Computed values

formula & symmetry & case & method & result & observed \\
\hline
GeBiInTe4 & No. 119 & - & PET-OMat-S (machine-learned potential) & volume 33.2 Å³/atom & - \\
Sn2GeTe3 & No. 164 & -1% biaxial strain parallel to (0001) & MACE-MPA-0 (machine-learned potential) & volume 30.4 Å³/atom & - \\
LiScCo4Se8 & F-43m & - & PET-OMat-S (machine-learned potential) & shear modulus (Hill average) 6.35 GPa; Young's modulus (Hill average) 18.50 GPa; elastic constant C11 73.94 GPa; elastic constant C12 68.00 GPa; elastic constant C44 10.51 GPa; Poisson's ratio (Hill average) 0.456 & - \\
rock-salt AgBr & Fm-3m & +1% biaxial strain in the (111) plane, other dimensions held & PW91 & mean electron effective mass 0.20 m_e & unstrained AgBr (Fm-3m): electron mass = 0.29 m_e (polaron) \\